Computed values

tetragonal TaRu, +3.6% uniaxial deformation along [100] / PET-OMAD-S (machine-learned potential) / energy relative to the unstrained structure 9.251 meV atom⁻¹ / uniaxial tensile stress (negative in compression) 2.082 GPa
Cs$_{3}$Cr$_{2}$F$_{9}$ [P6$_{3}$/mmc, #194] / PBE+U / largest single-site spin moment (m$_{max}$) 2.900 μB
PbSiS4 [P-4m2] / GW (G0W0 from PBE) / calculated bandgap energy 1.34 eV
SiO$_{2}$ [I$\bar{4}$, #82] / RPBE / calculated bandgap energy 5.77 eV [experiment: SiO2 (quartz, P3121): band gap = 9.0 eV (approximate)]